Computed values

* hydroxylated monoclinic HfO2(-111), with 2.3 terminal OH and 2.3 bridging OH per nm², tetrakis(dimethylamido)hafnium adsorbed, 1.31 nm² cell: transition-state theory on r2SCAN+rVV10 (remark: not checked against measurements) Arrhenius activation energy of molecular desorption at 250 °C 2.95 eV, log10 of the pre-exponential factor for molecular desorption in s⁻¹ at 250 °C 25.3, log10[k_des,mol (s⁻¹)] at 150 °C -9.8, log10[k_des,mol (s⁻¹)] at 250 °C -3.1, log10[k_des,mol (s⁻¹)] at 350 °C 1.5, log10[k_des,mol (s⁻¹)] at 450 °C 4.7
* amorphous Al2O3 with 7.2 OH/nm², WCl5 adsorbed on a full inhibitor layer of acetylacetone (enol) (bound by Hacac + OH* → C5H7O2* + H2O; 3.6 per nm²), supercell area of 1.11 nm²: transition-state theory on optB88-vdW//r2SCAN+rVV10 (remark: not checked against measurements; one patch of a glass that a learned potential made; the slab has a lower form; with estimated vibrations) Arrhenius activation energy of molecular desorption at 400 °C 0.76 eV, log10[k_des,mol (s⁻¹)] at 250 °C 9.3, log10[k_des,mol (s⁻¹)] at 400 °C 11.0, log10[k_des,mol (s⁻¹)] at 550 °C 12.0
* clean TiN (100) facet, MoCl5 adsorbed on a full inhibitor layer of butanethiol (bound by BuSH → C4H9S* + ½ H2; 5.6 per nm²), less one molecule per cell,, supercell area of 1.78 nm²: transition-state theory on optB88-vdW//r2SCAN+rVV10 (remark: not checked against measurements; the adsorbed precursor is ionized, so this holds only at about one per cell; the reference layer relaxed to a lower form; with estimated vibrations) Arrhenius activation energy of molecular desorption at 400 °C 1.00 eV, log10[k_des,mol (s⁻¹)] at 250 °C 7.2, log10[k_des,mol (s⁻¹)] at 400 °C 9.3, log10[k_des,mol (s⁻¹)] at 550 °C 10.7
* bare W(110), H2 adsorbed on a full inhibitor layer of aniline (bound by aniline → C6H6N* + ½ H2; 2.0 per nm²), 1.48 nm² cell: transition-state theory on r2SCAN+rVV10 (remark: this method missed its lab check on layers' densities and losses; includes a rearrangement of the surface; the adsorbed molecule has a nearly broken bond) Arrhenius activation energy of molecular desorption at 250 °C 0.36 eV, log10 of the pre-exponential factor for molecular desorption in s⁻¹ at 250 °C 15.3, log10[k_des,mol (s⁻¹)] at 150 °C 11.0, log10[k_des,mol (s⁻¹)] at 250 °C 11.8, log10[k_des,mol (s⁻¹)] at 350 °C 12.4, log10[k_des,mol (s⁻¹)] at 450 °C 12.8
* amorphous Si3N4 film surface with NH2 and NH site densities of 4.3 and 4.3 nm⁻², respectively, tricarbonyl(2,3-dimethylbutadiene)ruthenium adsorbed on a full inhibitor layer of acetylacetone (enol) (bound by Hacac + NH2* → C5H7O2* + NH3; 3.4 per nm²), less one molecule per cell,, supercell area of 1.16 nm²: transition-state theory on rev-vdW-DF2//r2SCAN+rVV10 (remark: not checked against measurements; one patch of a glass that a learned potential made; the slab has a lower form; with estimated vibrations) Arrhenius activation energy of molecular desorption at 250 °C 0.60 eV, log10[k_des,mol (s⁻¹)] at 150 °C 11.3, log10[k_des,mol (s⁻¹)] at 250 °C 12.7
* W native oxide, modeled as a-WO3 with 4.1 OH/nm², 3-hexyne adsorbed, supercell area of 1.46 nm²: transition-state theory on optB88-vdW//r2SCAN+rVV10 (remark: not checked against measurements; one patch of a glass that a learned potential made) Arrhenius activation energy of molecular desorption at 250 °C 0.93 eV, log10[k_des,mol (s⁻¹)] at 150 °C 5.9, log10[k_des,mol (s⁻¹)] at 250 °C 8.0, log10[k_des,mol (s⁻¹)] at 350 °C 9.4, log10[k_des,mol (s⁻¹)] at 450 °C 10.4
* amorphous SiO2 with 4.1 OH per nm², WCl5 adsorbed on a full inhibitor layer of (dimethylamino)trimethylsilane (bound by SiMe3(NMe2) + H* → SiC3H9* + C2H7N; 2.8 per nm²), less one molecule per cell,, 1.45 nm² cell: transition-state theory on r2SCAN+rVV10 (remark: not checked against measurements; one patch of a glass that a learned potential made; the slab has a lower form; with estimated vibrations) Arrhenius activation energy of molecular desorption at 400 °C 0.79 eV, log10 of the pre-exponential factor for molecular desorption in s⁻¹ at 400 °C 17.3, log10[k_des,mol (s⁻¹)] at 250 °C 9.6, log10[k_des,mol (s⁻¹)] at 400 °C 11.4, log10[k_des,mol (s⁻¹)] at 550 °C 12.4
* bare copper(111), dichlorobis(cyclopentadienyl)hafnium adsorbed, supercell area of 0.88 nm²: transition-state theory on r2SCAN+rVV10 Arrhenius activation energy of molecular desorption at 250 °C 0.91 eV, log10 of the pre-exponential factor for molecular desorption in s⁻¹ at 250 °C 17.2, log10[k_des,mol (s⁻¹)] at 150 °C 6.4, log10[k_des,mol (s⁻¹)] at 250 °C 8.5, log10[k_des,mol (s⁻¹)] at 350 °C 9.9, log10[k_des,mol (s⁻¹)] at 450 °C 10.9
* bare molybdenum(110), trimethylgallium adsorbed on a full inhibitor layer of (dimethylamino)trimethylsilane (bound by SiMe3(NMe2) → SiC5H14N* + ½ H2; 2.0 per nm²), supercell area of 1.54 nm²: transition-state theory on optB88-vdW//r2SCAN+rVV10 (remark: not checked against measurements; it binds more strongly between the inhibitors; rates may be too high at low temperature; with estimated vibrations) Arrhenius activation energy of molecular desorption at 250 °C 0.40 eV, log10[k_des,mol (s⁻¹)] at 150 °C 11.3, log10[k_des,mol (s⁻¹)] at 250 °C 12.2, log10[k_des,mol (s⁻¹)] at 350 °C 12.8
* bare ruthenium(0001), bis(ethylcyclopentadienyl)ruthenium adsorbed on a full inhibitor layer of 1,3-dimethylimidazol-2-ylidene (bound by IMe → C5H7N2* + ½ H2; 3.8 per nm²), less one molecule per cell,, supercell area of 1.57 nm²: transition-state theory on rev-vdW-DF2//r2SCAN+rVV10 (remark: not checked against measurements; with estimated vibrations) Arrhenius activation energy of molecular desorption at 250 °C 0.74 eV, log10[k_des,mol (s⁻¹)] at 150 °C 9.4, log10[k_des,mol (s⁻¹)] at 250 °C 11.1, log10[k_des,mol (s⁻¹)] at 350 °C 12.3
* hydroxylated m-ZrO2(-111) with 4.5 bridging OH/nm², HfCl4 adsorbed on a full inhibitor layer of butanethiol (bound by BuSH + OH* → C4H9S* + H2O; 3.0 per nm²), supercell area of 1.33 nm²: transition-state theory on r2SCAN+rVV10 (remark: not checked against measurements; with estimated vibrations) Arrhenius activation energy of molecular desorption at 250 °C 2.44 eV, log10 of the pre-exponential factor for molecular desorption in s⁻¹ at 250 °C 17.3, log10[k_des,mol (s⁻¹)] at 150 °C -11.9, log10[k_des,mol (s⁻¹)] at 250 °C -6.3, log10[k_des,mol (s⁻¹)] at 350 °C -2.5
* amorphous MoO3 with 4.1 × 10¹⁴ OH/cm² (model of Mo native oxide), (benzene)(1,3-cyclohexadiene)ruthenium adsorbed, supercell area of 1.46 nm²: transition-state theory on HSE06-D3(BJ)//r2SCAN+rVV10 (remark: not checked against measurements; one patch of a glass that a learned potential made) Arrhenius activation energy of molecular desorption at 250 °C 1.47 eV, log10[k_des,mol (s⁻¹)] at 150 °C 0.8, log10[k_des,mol (s⁻¹)] at 250 °C 4.2, log10[k_des,mol (s⁻¹)] at 350 °C 6.4, log10[k_des,mol (s⁻¹)] at 450 °C 8.0